We ran rVV10 on monoclinic Ga$_{2}$Se$_{2}$S [Cm] and found that its average electron effective mass is 0.09 m₀.
We ran vdW-DF3-opt1 on tetragonal YScP$_{2}$ [P4/mmm] and found that its excess enthalpy over a mechanical mixture of Fm$\bar{3}$m ScP and Fm$\bar{3}$m YP is 52.41 meV per atom.
We ran PET-MAD-S 1.6 (machine-learned potential) on triclinic MgCdSeS [P1] and found that its bulk modulus is 50 GPa.
We ran HSE06 on tetragonal CsLiMnTe$_{2}$ [I$\bar{4}$m2] (remark: not the ground state) and found that its formation energy from the elements is -1.1 eV/atom.